Simulation summary

Ca3In6Bi2Sb [C2/m]; r2SCAN+SOC; formation energy -0.46 eV/atom
tetragonal Co4 Mo1 Ti5 [P4/mmm, no. 123]; DFT (r2SCAN); formation energy -0.24 eV/atom
rhombohedral Ca1 Li4 P2 [R-3m, no. 166]; DFT (PBEsol); formation energy -0.85 eV/atom
MgGeN2 [Cm]; DFT (r2SCAN); formation energy -0.63 eV/atom
orthorhombic Be2 S1 Se1 [Cmmm, no. 65]; DFT (PBEsol); formation energy -0.89 eV/atom
monoclinic Be1 Cd3 S1 Te3 [Cm, no. 8]; vdW-DF3-opt2 (remark: doubtful: it includes the strain energy of another functional's geometry); formation energy -0.48 eV/atom
rhombohedral Al1 K1 Se2 [R-3m, no. 166]; DFT (PBEsol); formation energy -1.03 eV/atom
orthorhombic Ag3 Au2 La4 Zn3 [Fmm2, no. 42]; DFT (PBEsol); formation energy -0.47 eV/atom
RbTlO [R3m]; MS0; formation energy -0.93 eV/atom
trigonal Ge3 Si8 Sn1 [P3m1, no. 156]; DFT (r2SCAN); formation energy 0.06 eV/atom
cubic Ba1 O6 Sr1 Te1 Zn1 [F-43m, no. 216]; RPA@r2SCAN; formation energy -2.27 eV/atom
cubic Ga2 Li1 Pd1 [Fm-3m, no. 225]; PET-OMat-S (machine-learned potential); formation energy -0.51 eV/atom
orthorhombic As3 Cd1 Cs1 Zn3 [Pmm2, no. 25]; DFT (PBEsol); formation energy -0.24 eV/atom
rhombohedral Ag1 C2 Cu1 F6 O6 S2 [R3, no. 146]; SevenNet-0+D3(BJ) (machine-learned potential); formation energy -1.22 eV/atom
monoclinic Nb3 S8 Ti1 [C2/m, no. 12]; DFT-LDA; formation energy -1.47 eV/atom
orthorhombic Mo2 Pt1 W1 [Ama2, no. 40]; DFT (PBEsol); formation energy -0.10 eV/atom
tetragonal Cd1 Ge1 K2 S4 [I-4, no. 82]; hybrid DFT (HSE06); formation energy -0.96 eV/atom
rhombohedral Br6 Cu2 Mo1 [R-3, no. 148]; r2SCAN+rVV10; formation energy -0.74 eV/atom
Rh2CuAl5 [Pm]; SCAN (remark: doubtful: it includes the strain energy of another functional's geometry); formation energy -0.68 eV/atom
half-Heusler MgPtSb [F-43m, no. 216]; PBEsol+SOC; formation energy -0.67 eV/atom
rhombohedral Al5 P4 Sb1 [R3m, no. 160]; AM05 (remark: doubtful: it includes the strain energy of another functional's geometry); formation energy -0.39 eV/atom
ZrRuPdSi2 [I-4m2]; DFT (PBEsol); formation energy -0.83 eV/atom
hexagonal Hf2 N1 S1 [P6_3/mmc, no. 194]; DFT (r2SCAN); formation energy -1.66 eV/atom
Ta3VWCr [Imm2]; rVV10 (remark: doubtful: it includes the strain energy of another functional's geometry); formation energy 0.05 eV/atom
monoclinic Pb6 S5 Se1 [C2/m, no. 12]; optB88-vdW (remark: doubtful: it includes the strain energy of another functional's geometry); formation energy -0.71 eV/atom
Ta4RhAu3 [I4/mmm]; DFT (r2SCAN); formation energy -0.16 eV/atom
tetragonal I4 Mg1 Rb2 [I4/mmm, no. 139]; PET-MAD-S 1.6 (machine-learned potential); formation energy -1.64 eV/atom
orthorhombic Ag1 I2 Li4 N1 [Immm, no. 71]; DFT (r2SCAN); formation energy -0.84 eV/atom
rhombohedral Cu1 Ni1 Sr2 [R3m, no. 160]; optB88-vdW; formation energy -0.12 eV/atom
monoclinic As1 Sb1 Te3 [C2/m, no. 12]; rVV10; formation energy -0.04 eV/atom
LaFeSi3 [I4mm]; hybrid DFT (HSE06); formation energy -0.33 eV/atom
HfTi2Zn [P4/mmm]; DFT-LDA; formation energy -0.12 eV/atom